Computed values

With r²SCANh, we obtain for marcasite-type RuTe2 in Pnnm a computed band-gap energy of 1.07 eV. Experiment gives RuTe2 (phase not stated) a band gap of 0.25 eV.

With r2SCAN, we obtain for trigonal CaAlSiH in P3m1, No. 156 a cell volume per atom of 17.4 Å³ per atom.

With HSEsol, of the electrons alone, at long wavelengths, we obtain for orthorhombic TlPbBr3 in Cmcm, No. 63 a linear birefringence of 0.104 and a refr. index of 2.203.

With r2SCAN, we obtain for SrV4S8 in R3m a cell volume per atom of 20.0 Å³ per atom.

With r²SCAN+rVV10 with independent particles and G0W0's gap, where absorption reaches 1 per μm, we obtain for tetragonal K2MgGeTe4 in I-42m, No. 121 (remark: by direct transitions alone, 0.79 eV above the indirect gap) an absorption onset (α = 1 μm⁻¹) of 2.66 eV.

Calculations on the (112) tetragonal NdPdBi2 surface in P4/nmm, No. 129 with r²SCAN+rVV10 yield a surface energy γ of 0.94 J/m².

With MPB, on r²SCAN with the gap of HSE06, we obtain for cubic ordered Ba0.25Sr0.75O in Pm-3m, No. 221 a minimum wavelength for anomalous GVD in a waveguide of 685 nm.

Calculations on orthorhombic SrZnBi2 in Cmcm, No. 63 with r²SCAN+rVV10 yield a magnetization M of 0.00 μB/atom.

Calculations on orthorhombic Ra2Cu3O5 in Cmmm, No. 65 with r²SCAN+U yield a computed minimum direct energy gap of 1.39 eV.

Calculations on SrCu4Sn2 in I4/mcm with PBEsol yield an E_f of -0.24 eV atom⁻¹.

With r2SCAN, we obtain for tetragonal Zn3BeS4 in I-42m, No. 121 (temperature: 300) a r2SCAN Boltzmann-transport lattice thermal conductivity κl along the best-conducting direction at 300 K of 19.75 W m-1 K-1, a lattice contribution to the thermal conductivity at 300 K (directional average, single isotope per element, r2SCAN + BTE) of 20.17 W m-1 K-1, a 4-phonon to total scattering rate ratio for heat-carrying modes (phonon BTE, r2SCAN, 300 K) of 8.9 %, a Λ50 at 300 K (phonon BTE, r2SCAN) of 248.2 nm, a lattice thermal conductivity along the a axis at 300 K from the Boltzmann transport equation with r2SCAN of 18.58 W m-1 K-1 and a BTE-calculated b-direction phonon thermal conductivity κph at 300 K in r2SCAN of 18.58 W m-1 K-1.

With HSE06, we obtain for rhombohedral Gd3YO6 in R-3, No. 148 a maximum phonon frequency ω_max at Γ (HSE06, no NAC) of 609 cm⁻¹, an integrated molar absorption coefficient of the strongest IR line at the HSE06 level of 2916 km/mol per formula unit, a summed intensity of all IR-active modes per unit volume with the HSE06 hybrid functional of 52.38 km/mol per Å³, a HSE06 intensity of the strongest IR band as a share of the total IR intensity of 36 % and a frequency ω of the mode with the highest IR intensity at the HSE06 level of 304 cm⁻¹.

Calculations on orthorhombic TiMo3Mn2B4 in Amm2, No. 38 with r2SCAN yield a compression modulus of 249 GPa.

Calculations on rhombohedral ordered Ga0.25Al1.75O3 in R-3, No. 148 with Boltzmann equation in r²SCAN yield an anisotropy factor κ_lat(max)/κ_lat(min) at T = 600 K from the BTE with the r2SCAN meta-GGA of 1.08, a r2SCAN BTE phonon thermal conductivity κph in the direction of poorest heat conduction at 600 K of 8.83 W m-1 K-1, a mean phonon Γ/ω at 600 K (r2SCAN BTE) of 2.10 % and an avg. lattice thermal conductivity (LTC) at 600 K with the r2SCAN meta-GGA of 9.07 W m-1 K-1.

With a fit to the RPA's screening (on r²SCAN's bands), we obtain for trigonal ordered ZnSe0.8S0.2 in P3m1, No. 156 a screening parameter of 1.23 Å⁻¹.

With HSE06, we obtain for LaCr3(BO3)4 in R32 a cutoff MFP giving half of the total lattice thermal conductivity at 300 K by the BTE with the HSE06 hybrid functional of 22.5 nm and a 4-phonon scattering normalised by total scattering for heat-transporting modes at 300 K (phonon Boltzmann equation, HSE06 hybrid DFT) of 14.0 %.

Calculations on the (130) surface of Ti2NbSn in Cmcm with r2SCAN yield a work function φ of 4.01 eV.

With HSE06, we obtain for Mg2CdS3 in Cmc21 a computed band-gap energy of 3.70 eV.

Calculations on the (210) orthorhombic ScRhGe surface in Pnma, No. 62 with r2SCAN yield a work function φ of 4.25 eV.

With r²SCAN+rVV10, we obtain for beta-Ga2Se3 in Cc, No. 9 an E_f of -0.69 eV atom⁻¹. In the lab, Ga2Se3 (phase not stated) shows a formation enthalpy of -406 kJ/mol.

Calculations on Dy2ZrN3 in P-3m1 with r2SCAN yield a compression modulus of 206 GPa.

With r2SCAN, we obtain for tetragonal TiW8 in I4/mmm, No. 139 an E_f of -0.06 eV atom⁻¹.

With HSE06, we obtain for orthorhombic Si2Se in Cmcm, No. 63 a computed minimum direct energy gap of 0.57 eV.

With HSE06, we obtain for cubic YPtSb in F-43m, No. 216 an E_f of -1.43 eV atom⁻¹.

Calculations on tetragonal Ga4GeAs2Te in I-42m, No. 121 with strained cells' levels (r²SCAN, without spin-orbit coupling) yield a hole deformation potential Ξh of 2.2 eV.

Calculations on tetragonal Ba8Bi4H2O in I4/mmm, No. 139 with r²SCAN with the gap of HSE06, with independent particles yield an extinction coefficient κ of the film at a wavelength of 193 nm of 1.58 and a Re(ñ) of the film at 193 nm of 1.20.

With derived from HSE06, and from the Bethe-Salpeter equation (on r²SCAN's bands, from G0W0's gap), with any spin-orbit correction, we obtain for alpha-Bi2O3 in P21/c, No. 14 an optical gap (first bright exciton, SOC-corrected) of 3.14 eV.

With Boltzmann equation in r²SCAN+rVV10, we obtain for CdGaSbS in R3m a ratio of coherence conductivity κc to total lattice thermal conductivity κL at 300 K (BTE with the r2SCAN functional) of 0.46 %, an anisotropy factor κ_lat(max)/κ_lat(min) at T = 300 K from the BTE with the r2SCAN meta-GGA of 1.19, a r2SCAN BTE phonon thermal conductivity κph in the direction of poorest heat conduction at 300 K of 10.74 W m-1 K-1, a mean phonon Γ/ω at 300 K (r2SCAN BTE) of 0.98 % and a Tr(κL)/3 at 300 K from DFT (r2SCAN) and the Boltzmann transport equation of 12.07 W m-1 K-1.

With r²SCAN+rVV10, we obtain for monoclinic MgBi2 in C2/m, No. 12 a magnetization M of 0.00 μB/atom.

With the Bethe-Salpeter equation (on r²SCAN's bands), we obtain for tetragonal As2O5 a lowest singlet exciton binding energy from the Bethe–Salpeter equation of 0.535 eV, a singlet–triplet energy gap ΔEST of 140.2 meV and an offset above S1 of the lowest singlet exciton that is not optically dark of 145 meV.

With r2SCAN, we obtain for tetragonal LaFeRhSi2 in P4/nmm, No. 129 a maximum atomic magnetic moment μ_max of 2.44 Bohr magnetons, a Js of 0.00 T, an abs((N_↑ − N_↓)/(N_↑ + N_↓)) at EF of 0.00 % and a min(E_non-FM) − EFM of -64 meV per magnetic atom.

With r2SCAN, we obtain for tetragonal W2B in I4/mcm, No. 140 a magnetization M of 0.00 μB/atom.